With HSE06, we obtain for CaMnO2 (I41/amd) a computed least direct gap of 4.11 eV and a density of 4.29 g/cm³.